First-principles data

crystal, symmetry, theory, formation energy [eV per atom]
ThCoSi3, I4mm, r²SCAN, -0.64
Hf2As2S7, Pm, r2SCAN+rVV10, -0.99
TlYO2Br2, P21/m, r2SCAN+rVV10, -1.94
RbPbBiF6, Cmcm, r²SCAN, -2.68